DFT results

* Sc₅Zr₇Ni₈Cu₄Sn₁₂ (space group Cm, monoclinic): r2SCAN meta-GGA volume 19.3 Å³ per atom
* La₈Ti₇IrNb₇WO₄₈ (space group P1, triclinic): r2SCANh magnetic moment 0.00 μB per atom